Simulation summary

## vacancy-ordered double perovskite PtCs2I6
r2SCAN+rVV10 results
calculated band gap volume deformation potential: 2.62 eV
bandgap shift per unit pressure: -180.0 meV per GPa
calculated derivative of the smallest direct bandgap with respect to ln V: 2.51 eV

## AuAg2SbTe3 (#9)
r2SCAN+rVV10 results
calculated band gap volume deformation potential: 2.19 eV
bandgap shift per unit pressure: -64.8 meV per GPa
calculated derivative of the smallest direct bandgap with respect to ln V: 2.70 eV